Computed values

Compound & Space group & System & Functional & Remark & Result \\
\hline
CsCd2BO3BrCl & R3 & - & HSE06 & - & volume 28.2 Å^3/atom \\
Sr2PtPd3 & R-3m & +0.8% biaxial strain in the (10-10) plane & PET-MAD-S 1.6 (machine-learned potential) & without LO-TO splitting & highest phonon wavenumber at q = 0 (without LO–TO splitting) 207 cm-1 \\
C1 Ge3 Si6 & #8 & - & HISS & - & calculated E_g^dir 1.251 eV; hole effective mass m_h* harmonically averaged over directions 0.217 m_0 \\
chalcopyrite AgInSe₂ & #122 & +1.5% biaxial strain in the (110) plane & r2SCAN & - & lowest zone-center optical phonon frequency (negative if imaginary) 26.54 cm-1 \\